DFT-PBEsol gives Rb3Li3Zn2CdS6 (F222) an energy of mixing from RbLiCdS2 and RbLiZnS2 in the I-4m2 structure of -2.023 meV/atom and a hole mass (harmonic mean over directions) of 0.889 m_e.